| Crystal | Symmetry | Theory | Formation energy [eV/atom] | measured |
|---|---|---|---|---|
| SrNiO2 | Cmcm | r2SCAN+rVV10 | -2.09 | - |
| K3Zn8Sb6As2 | I4/mmm | r2SCAN+rVV10 | -0.26 | - |
| CsCl-type RbI | Pm-3m | hybrid DFT (HSE06) | -1.60 | RbI (Fm-3m): formation enthalpy -1.75 eV/atom (single crystal, 298 K) |
| V8O9 | P-1 | r2SCAN+U | -2.24 | - |
| AgAuF8 | R-3 | DFT (PBE) | -0.84 | - |
| K3Na2Mn5O10 | P21/m | r2SCAN+U+rVV10 | -1.99 | - |
| Mg2In5Ga | P4/mmm | DFT (PBE) | -0.05 | - |
| VRhPt | Cmmm | DFT (r2SCAN) | -0.53 | - |
| LiErS2 | P63mc | DFT (r2SCAN) | -2.11 | - |
| EuNi2Ge2 | I4/mmm | DFT (PBE) | -0.60 | - |
| TaNbBe4 | F-43m | DFT (r2SCAN) | -0.21 | - |
| V2NH | I41/amd | DFT (r2SCAN) | -0.85 | - |
| NaRu2Ge2 | I4/mmm | DFT (r2SCAN) | -0.19 | - |
| Zn(OH)2·3H2O | P1 | r2SCAN+rVV10 | -1.13 | - |
| Sr3AlN3 | P63/m | hybrid DFT (HSE06) | -0.79 | - |
| (POBr3)2(Br2) | P-1 | PBE+D3 | -0.61 | - |